| Crystal | Symmetry | Case | Theory | Remark | Result |
|---|---|---|---|---|---|
| amorphous HfO2 with 6.7 OH per 100 Å² of surface | - | reaction Hf(NMe2)4 → HfC8H24N4(H)* (in which the surface's O-H bond parts, with what it took from the surface in brackets; Hf(NMe2)4 = tetrakis(dimethylamido)hafnium) at a full inhibitor layer of trimethoxy(propyl)silane (bound by Si(nPr)(OMe)3 + H* → SiC5H13O2* + CH4O; 2.5 per nm²), 1.19 nm² cell, gas at 10 Pa | transition-state theory on ωB97M-V//r2SCAN+rVV10 | not checked against measurements; an unconfirmed saddle; one patch of a glass that a learned potential made; with estimated vibrations | Arrhenius activation energy for reaction from the adsorbed state (250 °C) 0.89 eV; log10 of the first-order rate constant for reaction of the adsorbed species, in s⁻¹, at 250 °C 1.3; decadic logarithm of the reverse reaction rate constant, k in s⁻¹, at 250 °C 12.1; log10 of the forward turnover frequency in s⁻¹ at 250 °C, neglecting the reverse reaction -7.3 |
| Σ59 (553)[1-10] symmetric tilt grain boundary in fcc Al | - | - | r²SCAN | this method missed its lab check | specific grain boundary energy 0.596 J m-2; excess volume per unit area 0.36 angstrom |
| gaseous C2F5Br⁺ | - | doublet, cation of: bromopentafluoroethane | ωB97X-D3(BJ) | - | Hirshfeld spin population on each C atom 0.00; Hirshfeld N_α − N_β for the Br atom 0.98 |
| tricarbonyl(1,3-cyclohexadiene)ruthenium adsorbed on amorphous SiO2 with 4.1 OH per nm² | - | coverage 0.69 per nm², intact | r2SCAN+rVV10 | one small patch, and a learned potential made the glass; the surface is metastable, as it has a lower form | adsorbate net charge from Bader analysis 0.03 e; vacuum-level change caused by the adsorbate -0.22 eV |
| monoclinic ZrO2 | P21/c | Mo on Zr's site, net spin 2 μB at charge 0 and 3 μB at charge -1 | HSE06 | such values missed their lab check | relaxation energy in charge state 0, from the equilibrium geometry of charge state -1 1.28 eV; Huang-Rhys parameter for charge state 0, from the relaxed geometry of charge state -1 30; 1D effective phonon energy ħΩ, charge 0, 0/-1 CCD 38 meV; relaxation energy in charge state -1, from the equilibrium geometry of charge state 0 1.38 eV; Huang-Rhys parameter for charge state -1, from the relaxed geometry of charge state 0 40; 1D effective phonon energy ħΩ, charge -1, 0/-1 CCD 30 meV |
| low-density a-InGaZnO4 model with ρ = 5.24 g·cm⁻³ | - | Ga atom (bonded to 4 O; 3.63 Å from the defect) at interstitial H (charge -1; as a hydroxyl; nearest metals In at 2.5 Å, In at 2.7 Å, Zn at 2.8 Å, In at 2.8 Å and In at 3.1 Å) | HSE06 on r2SCAN geometries | such values missed their lab check; a learned potential made the glass; metals trap two of the electrons, and in HSE06 such forms are almost never as stable as charge +1; includes a lasting rearrangement of the glass | ⁷¹Ga quadrupole coupling C_Q (eQV_zz/h) 18.2 MHz |
| amorphous Si3N4 with 4.3×10¹⁴ cm⁻² NH2 and 4.3×10¹⁴ cm⁻² NH | - | Mo(CO)6 adsorbed on a full inhibitor layer of HCOOH (bound by HCOOH + NH2* → CHO2* + NH3; 4.3 per nm²), less one molecule per cell,, 1.16 nm² cell | r2SCAN+rVV10 | not checked against measurements; one patch of a glass that a learned potential made; the slab has a lower form | molecular ΔE_ads (negative for binding) -0.67 eV |
| tetragonal (P42/nmc) ZrO2 co-doped with La on 12.5% and Ge on 6.25% of the cation sites, with compensating vacancies on 3.12% of the O sites | - | stress-free, one quasi-random Zr26La4Ge2O62 cell | HSE06 | not checked against measurements; the tetragonal cell is distorted, and is tetragonal only on average | calculated energy gap (counting any defect levels) 5.39 eV |
| P substituting for Cu at the (101)[010] symmetric tilt grain boundary in θ-CuAl2 | - | one solute atom per 0.92 nm² | RPBE | not checked against measurements; a lower structure of the clean boundary exists; the solute relaxes over 1 Å off that site | minimum segregation energy over all sites, relative to a substitutional site in bulk CuAl2 (negative if bound) 0.04 eV |
| surface reaction NbI2* + H* → NbI* + HI* on the Si-terminated NbSi2(10-12) surface | - | - | optB88-vdW//rev-vdW-DF2 | this method puts whole depositions too far uphill; the surface itself rearranges | energy of reaction with all species adsorbed separately 1.88 eV |
| first transition state in the aqueous cleavage of the Si-Si bond of Si(OH)3-SiH3 (a cluster model of silicon) by water | - | 1 further explicit water, in pure water, associative path; at this point: Si-O forms | ωB97M-V/SMD//B3LYP-D4 | - | Si(central)–Si(leaving) Wiberg index 0.85; charge of the central Si in Knizia's intrinsic atomic orbital scheme 1.55 e; IAO atomic charge on the departing Si atom 0.20 e; WBI(Si–O, forming) 0.23 |
| CF3CO* dissociation into CF3* and CO* on Rh(111) | - | - | harmonic transition-state theory on rev-vdW-DF2 | this method missed its lab check on barriers | log10 k_fwd (s⁻¹) at 200 °C -0.8; log10 k_fwd (s⁻¹) at 300 °C 1.7; log10 k_fwd (s⁻¹) at 400 °C 3.5; base-10 logarithm of the per-site reverse rate constant in s⁻¹ at 300 °C and unit coverages -7.4 |
| surface reaction SiF2CH3_ads → SiFCH3_ads + F_ads on single-crystal Mo(110) | - | - | harmonic transition-state theory on r2SCAN+rVV10//rev-vdW-DF2 | the same calculation in rev-vdW-DF2 missed its lab check on barriers | log10 k_fwd (s⁻¹) at 200 °C 7.1; log10 k_fwd (s⁻¹) at 300 °C 8.1; log10 k_fwd (s⁻¹) at 400 °C 8.9; base-10 logarithm of the per-site reverse rate constant in s⁻¹ at 300 °C and unit coverages 9.3 |
| Hf0.5Zr0.5O2 in space group Pca2₁ (No. 29) | - | stress-free, one quasi-random Hf16Zr16O64 cell | r2SCAN+rVV10 | - | ε_r^S (static, mean) 22.9; κ along the long axis a (static, fixed strain) 20.0; ε_22^S (static) 24.8; static dielectric constant along the polar c axis at fixed strain 23.8 |
| Al(CH2CHCH2)Cl(a) → AlCl(a) + CH2CHCH2(a), NiAl(110), Al/Ni termination | - | - | rev-vdW-DF2 | this method missed its lab check; the saddle has no imaginary mode on a rigid slab | activation barrier relative to the adsorbed reactant 0.37 eV |
| the reaction MoF6* + SiCl3* → MoF5* + SiCl3F* on Si-terminated Mo3Si(110) | - | - | r2SCAN+rVV10//rev-vdW-DF2 | the same calculation in rev-vdW-DF2 missed its lab check; the saddle is only one stage's, and another may be higher; DFT didn't follow the whole path | activation energy E_a (reference: reactants adsorbed separately) 0.98 eV |
| polar orthorhombic (Pca2_1) ZrO2, Ge on 3.12% of cation sites, uncompensated O vacancies on 3.12% of O sites | - | stress-free, one quasi-random Zr31GeO62 cell, single domain, axis 1 the long one and 3 along the polarization as counted from fluorite | HSE06 | not checked against measurements | 33 component of the piezoelectric stress tensor e -1.34 C/m2; 31 component of the piezoelectric stress tensor e -1.90 C/m2; 32 component of the piezoelectric stress tensor e -1.89 C/m2; 15 component of the piezoelectric stress tensor e -0.29 C/m2; 24 component of the piezoelectric stress tensor e 0.63 C/m2 |
| reaction 3 Rh(acac)3(g) + 4/3 Si3H8(g) → Rh3Si4(s) + 9 CH3CCH(g) + 63/8 CH2CO(g) + 9/4 CO2(g) + 16/3 H2(g) + 45/8 H2O(g) | - | acac: acetylacetonate | r2SCAN+rVV10//rev-vdW-DF2 | this method missed its lab check, putting depositions too far uphill | ΔE_el for the reaction 24.74 eV; free energy change of the reaction at 200 °C, 1 bar of each gas 2.95 eV; free energy change of the reaction at 300 °C, 1 bar of each gas -1.10 eV; free energy change of the reaction at 400 °C, 1 bar of each gas -5.12 eV |
| the aqueous conversion of [Ti(C6H4O2)(OH)3(H2O)]⁻ (octahedral, singlet, ligand bound by 2 phenolic O) to [Ti(C6H4O2)(OH)3]⁻ (trigonal bipyramidal, singlet, ligand bound by 2 phenolic O) | - | balanced by liquid water; ligand, in any protonation state: catecholate | ωB97M-V/SMD//B3LYP-D4 with 12 explicit outer waters and a learned potential's vibrations | not checked against measurements; unsure by about 10 kJ/mol | ΔG° at 25 °C 27.0 kJ mol⁻¹ |
| one Bi atom on a free-standing trigonal-prismatic (1H) WSe2 monolayer lacking one Se atom in the upper face and the Se atom directly beneath it | - | - | rev-vdW-DF2 on r2SCAN+rVV10 geometries | not checked against measurements | through-plane migration barrier across the sheet from the landing site 3.05 eV |
| the aqueous equilibrium [Ru(H2O)6]³⁺ + S2O3²⁻ ⇌ [Ru(S2O3)(H2O)5]⁺ + H2O | - | ligand, in any protonation state: thiosulfate | ωB97M-V/SMD//B3LYP-D4 with 12 explicit outer waters | this method missed its lab check; the method's mean absolute error on like measurements is 1.8 log units | log10 of the complex formation constant at 25 °C 10.5; ΔG° of reaction at 25 °C -60.2 kJ mol⁻¹ |
| the reaction Ta(CH3)Cl2* → Ta(CH3)Cl* + Cl* on Si-terminated TaSi2(10-12) | - | - | harmonic transition-state theory on rev-vdW-DF2 | this method missed its lab check on barriers | base-10 logarithm of the per-site reverse rate constant in s⁻¹ at 300 °C and unit coverages 8.7 |
| bare Ru(0001) versus amorphous TiO2 with 4.1 OH per nm² | - | initial uptake of tricarbonyl(1,3-cyclohexadiene)ruthenium with no inhibitor, precursor at 10 Pa | transition-state theory on r2SCAN+rVV10 (no better than guessing on published processes) | this method missed its lab check on sticking probabilities; first steps on ideal surfaces, not a film's selectivity; one patch of a glass that a learned potential made; the limits are for a further step that takes 1 s or no time; this approach missed its lab check on selectivity; uptake on Ru(0001) may be too high | lower limit of log_10[R_uptake(Ru(0001))/R_uptake(TiO2)] at 150 °C 6.2; lower limit of log_10[R_uptake(Ru(0001))/R_uptake(TiO2)] at 250 °C 6.2; lower limit of log_10[R_uptake(Ru(0001))/R_uptake(TiO2)] at 350 °C 6.2; upper limit of log10 of the uptake rate on Ru(0001) over that on TiO2 at 150 °C 9.4; upper limit of log10 of the uptake rate on Ru(0001) over that on TiO2 at 250 °C 11.4; upper limit of log10 of the uptake rate on Ru(0001) over that on TiO2 at 350 °C 11.6 |
| gaseous GaMeCl2 | - | name: dichloro(methyl)gallium | r2SCAN-D4//ωB97X-D3(BJ) | not checked against measurements | ionization energy (adiabatic) 10.08 eV; electron affinity (adiabatic) 1.23 eV; negative-ion vertical detachment energy 2.39 eV |